formula & case & functional & remark & result \\
\hline
4H-SiC(0001), with one OH on each top Si atom & F atom (in HF, which has no bond to the surface; bonded to H; accepting an H bond from O, donating an H bond to O) of reacted F2 (split into F (on Si) and HF (with H from the slab, with no bond to the surface)), coverage 1.02 per nm² & r2SCAN ΔSCF on r2SCAN+rVV10 geometries & not checked against measurements; an idealized termination; other products may be lower & core-level F 1s binding-energy shift (relative to F bonded to F in gaseous F2) -6.15 eV; initial-state part of the F 1s shift (relative to F bonded to F in gaseous F2) -4.37 eV; final-state (screening) part of the F 1s shift (relative to F bonded to F in gaseous F2) -1.78 eV \\
Ir(111) (clean surface) & F atom (bonded to Si; one of 2 alike) of intact adsorbed SiF2, surface coverage 0.98 nm⁻² & r2SCAN ΔSCF on r2SCAN+rVV10 geometries & not checked against measurements & core-level F 1s binding-energy shift (relative to F bonded to Si in gaseous SiF2, after adding the adsorbate-free surface's work function) -2.66 eV; initial-state part of the F 1s shift (relative to F bonded to Si in gaseous SiF2, after adding the adsorbate-free surface's work function) -0.14 eV; final-state (screening) part of the F 1s shift (relative to F bonded to Si in gaseous SiF2, after adding the adsorbate-free surface's work function) -2.52 eV \\